Calculated properties

3C-SiC (F-43m), B on Si's site next to a vacancy of Si, 3C polytype, charge -1, spin 1, about Cs symmetry, nucleus: Si with 4 C at 1.84 to 1.90 Å, 1.84 Å from the atom with the most spin / DFT-HSE06 (remark: the ground state is unsure; may be spin-contaminated; the isotropic part lacks core polarization) / ²⁹Si A-tensor principal component of least magnitude: 14.9 MHz / middle principal silicon-29 HFC value by magnitude: 15.1 MHz / largest-magnitude principal value of the ²⁹Si hyperfine tensor: 15.7 MHz